Calculated properties

Formula & Symmetry & Case & Functional & Remark & Electronic DOS in a window of about ±0.4 eV centered on the Fermi energy [states/eV per atom] \\
\hline
Ti$_4$CrFe$_2$Ni & R3m, No. 160 & - & DFT (PBE) & - & 0.869 \\
SrCa$_3$Mg$_8$ & P3m1, No. 156 & - & PBE+D3(BJ) & doubtful & 0.735 \\
Ta$_3$B$_4$ & Immm, No. 71 & - & DFT (r2SCAN) & - & 0.260 \\
Nb$_2$W$_2$S$_5$Se$_3$ & P3m1, No. 156 & Bi at the S position (site 1 of 5), substituted fraction x = 1/15 & DFT (r2SCAN) & - & 0.300 \\
CoAgAs$_4$ & R$\bar{3}$m, No. 166 & Ge at the As position (10-fold site), dopant: Ge, 6.25% & DFT (PBE) & - & 0.474 \\
Si$_7$C$_4$Ge$_3$ & R3m, No. 160 & P at the C position (site 4 of 4), dopant: P, 8.33% & PBE+D3(BJ) & - & 0.225 \\
Sr$_2$TiTaO$_6$ & I4/m, No. 87 & - & DFT (PBE) & - & 0.211 \\
LaAgSb$_2$ & P4/nmm, No. 129 & Bi at the Sb position (4-fold site), dopant: Bi, 12.5% & DFT (PBEsol) & - & 0.350 \\